First-principles data

Formula	Symmetry	Case	Method	Result
HfZrAl	Amm2	1 + 1 superlattice	r2SCAN	electronic DOS in a window of about ±0.4 eV centered on the Fermi energy 0.791 states/eV per atom
orthorhombic silver bismuth antimonide (Ag<sub>2</sub>BiSb)	Pmma	superlattice with 1/1 periodicity	BLYP	electronic DOS in a window of about ±0.4 eV centered on the Fermi energy 0.487 states/eV per atom
tetragonal Nb-Cu compound Nb<sub>2</sub>Cu	I4/mcm	-	LDA	electronic DOS in a window of about ±0.4 eV centered on the Fermi energy 1.023 states/eV per atom
trigonal Pd-Ni-In-Bi compound PdNiIn<sub>2</sub>Bi	P3m1	-	r2SCAN	electronic DOS in a window of about ±0.4 eV centered on the Fermi energy 0.472 states/eV per atom
tetragonal Fe-Pt-Co compound Fe<sub>2</sub>Pt<sub>3</sub>Co	P4/mmm	-	PBEsol	electronic DOS in a window of about ±0.4 eV centered on the Fermi energy 0.934 states/eV per atom; spin polarization near the Fermi level -43.55 %; maximum spin magnetic moment on a single atom 2.899 μB
marcasite-type ruthenium dinitride	-	-	LAK	electronic DOS in a window of about ±0.4 eV centered on the Fermi energy 0.415 states/eV per atom
rock-salt InSe	Fm-3m	-	rSCAN	electronic DOS in a window of about ±0.4 eV centered on the Fermi energy 0.435 states/eV per atom
orthorhombic Y-Ru-Pd compound YRuPd	Imma	-	r2SCAN	electronic DOS in a window of about ±0.4 eV centered on the Fermi energy 0.642 states/eV per atom
AgHgAlGaO4	P3m1	1 + 1 superlattice	r2SCAN	electronic DOS in a window of about ±0.4 eV centered on the Fermi energy 0.282 states/eV per atom
orthorhombic V-Pd-Au compound VPdAu	Pmmn	superlattice with 2/2 periodicity	vdW-DF-cx	electronic DOS in a window of about ±0.4 eV centered on the Fermi energy 0.840 states/eV per atom
trigonal ordered Hf<sub>0.5</sub>Ti<sub>0.5</sub>Br<sub>3</sub>	P-31m	-	r2SCAN+D3(BJ)	electronic DOS in a window of about ±0.4 eV centered on the Fermi energy 0.411 states/eV per atom
tetragonal Sr<sub>2</sub>CdNBi	P4/mmm	-	SCAN	electronic DOS in a window of about ±0.4 eV centered on the Fermi energy 0.188 states/eV per atom